crystal; space group; theory; ΔHf [eV/atom]
NaAlTe2; P-3m1; HSE06 hybrid DFT; -0.74